DFT results

Si(100)-(2×1):H (one H on each dimer atom) after adsorbing 3.4 HCl per nm² (1.18 nm^2 surface supercell) was studied in r²SCAN+rVV10 (remark: a rebuilt layer, which a real surface needn't reach; from a provisional projection), where its mean ICOHP of the intact Si–Si back bonds before modification, for surface Si bonded to 1 H of the added atoms equals -5.47 eV and its mean ICOHP of remaining silicon–silicon back bonds after the modification at surface Si attached to 1 added H equals -5.61 eV.